{"compound": "Ba₄In₂Te₂S₅", "space_group": "P4/mbm", "method": "r²SCAN+rVV10", "calculated band gap [eV]": 2.39}
{"compound": "ZrCoGa₂Al₃", "space_group": "Cmmm", "system": "slab: large", "method": "DFT-r2SCAN", "remark": "−1.27 eV on another face", "adsorption energy of N by r2SCAN [eV]": -1.82}
{"compound": "Na₇O(O₂)(PO₄)", "space_group": "P2₁3", "method": "DFT-r2SCAN", "net magnetic moment [μB per atom]": 0.00}
{"compound": "HgSn₁₅S₁₆", "space_group": "Cmc2₁", "system": "(1 1 0) slab", "method": "r²SCAN+rVV10", "surface energy [J/m²]": 0.46}
{"compound": "CsMg₂Cu₃P₂", "space_group": "R-3m", "method": "DFT-PBEsol", "density [g/cm³]": 4.23, "energy above competing phases [meV/atom]": 193, "states at Fermi level [per eV per atom]": 0.31}
{"compound": "Sc₂Zr₃C₂O₄", "space_group": "P-3m1", "system": "(0001) slab", "method": "DFT-r2SCAN", "work function [eV]": 3.42}
{"compound": "silver orthomolybdate", "space_group": "Fd-3m", "system": "(1 0 0) slab, slab: large", "method": "DFT-r2SCAN", "adsorption energy of CO by r2SCAN [eV]": -0.72}
{"compound": "Ga3AsS3", "space_group": "Pmn21", "method": "DFT-HSE06", "calculated band gap [eV]": 2.53}
{"compound": "Na₃Sr₂Ca₂In₃O₁₀", "space_group": "C2/m", "system": "(1 5 1) slab", "method": "DFT-r2SCAN", "surface energy [J/m²]": 0.70}
{"compound": "BaGe₂Se₅", "space_group": "Fd-3m", "method": "r²SCAN+rVV10", "density [g/cm³]": 4.70, "energy above competing phases [meV/atom]": 18, "cohesive energy [eV/atom]": 3.84}
{"compound": "BaCoIrAs₂", "space_group": "P4/nmm", "method": "DFT-r2SCAN", "remark": "the magnetic order is undecided", "net magnetic moment [μB per atom]": 0.00}
{"compound": "Fe₂AlC", "space_group": "P6₃/mmc", "method": "DFT-r2SCAN", "density [g/cm³]": 5.95, "cohesive energy [eV/atom]": 5.09, "states at Fermi level [per eV per atom]": 0.314}